Calculated properties

r²SCAN predicts that the recoil ejection of AlF from the surface of reconstructed F-terminated a-Al2O3 surface (outward momentum normal to the surface imparted to the entire AlF moiety, attached via 3 Al–O bonds with its Al lying 1.40 Å beneath the topmost atom, 1.11 nm² simulation cell, 0 K) (remark: a learned potential made the glass) has a mean Al-O bond length between it and the substrate before the kick of 1.79 Å, an intragroup Al-F bond length before the kick of 1.65 Å, a group Bader charge q_Bader before recoil of 1.63 e, a Bader effective charge of the struck aluminum atom before momentum transfer of 2.48 e and an average Bader charge on the bonded O neighbours prior to recoil of -1.64 e.